Task: estimate the r²SCAN+rVV10 on rescaled r²SCAN geometries result for the bromine interstitial in Ta (Im-3m) (at 1 bar Br2, assuming no compound formation) (remark: not checked against measurements).
Answer: log₁₀ ceq (dissolved Br atoms per host atom, T = 100 °C) -53.6, log₁₀ ceq (dissolved Br atoms per host atom, T = 400 °C) -31.8 and log₁₀ ceq (dissolved Br atoms per host atom, T = 800 °C) -21.6

Q: What does r²SCAN give for the bromine interstitial in Pd (Fm-3m) (p(HBr) = p(H2) = 1 bar, assuming no compound formation) (remark: not checked against measurements; run without spin, though r2SCAN would give the crystal moments; the small cell strains the interstitial, raising its energy)?
A: The log₁₀ ceq (dissolved Br atoms per host atom, T = 100 °C) is -66.4, the log₁₀ ceq (dissolved Br atoms per host atom, T = 400 °C) is -39.2 and the log₁₀ ceq (dissolved Br atoms per host atom, T = 800 °C) is -26.6.